| Compound | Space group | Functional | Energy of formation [eV per atom] |
|---|---|---|---|
| NiAu3Al8 | Pm-3m | hybrid DFT (HSE06) | -0.47 |